| Formula | Space group | Method | Remark | Result |
|---|---|---|---|---|
| orthorhombic Li2Pt2H5 | Imma, no. 74 | DFT-r2SCAN | the crystal is unstable | reaction energy for H2 evolution -1.95 eV per molecule |
| orthorhombic KLiBeH4 | Pnma, no. 62 | DFT-r2SCAN | the crystal is unstable | reaction energy for H2 evolution 0.37 eV per molecule |
| tetragonal Cs2MgH4 | I4/mmm, no. 139 | DFT-r2SCAN | the crystal is unstable | reaction energy for H2 evolution 0.95 eV per molecule |
| tetragonal Rb3Mg2H7 | I4/mmm, no. 139 | DFT-r2SCAN | the crystal is unstable | reaction energy for H2 evolution 0.99 eV per molecule |
| Rb3ZnH5 | I4/mcm | DFT-r2SCAN | - | reaction energy for H2 evolution 1.03 eV per molecule; first-stage gravimetric H2 release capacity 0.31 % |